crystal; space group; system; theory; result
Al6FeSi2(10-10) surface; P-62m; d_slab = 17.3 Å; DFT-LDA; density of electronic states g(E) within roughly 0.2 eV on either side of the Fermi level 0.291 states/eV per atom
Ti5GeSb2; I4/mcm; (101) surface, 11.5 Å film; DFT-LDA; density of electronic states g(E) within roughly 0.2 eV on either side of the Fermi level 1.156 states/eV per atom
Bi4Pt3Te2(10-10) surface; P31m; d_slab = 6.1 Å; r2SCAN meta-GGA; density of electronic states g(E) within roughly 0.2 eV on either side of the Fermi level 0.474 states/eV per atom
CoIr; P-3m1; -; HISS; "density of electronic states g(E) within roughly 0.2 eV on either side of the Fermi level 0.435 states/eV per atom; spin polarization near the Fermi level 20.90 %; largest atomic spin magnetic moment 2.321 μB"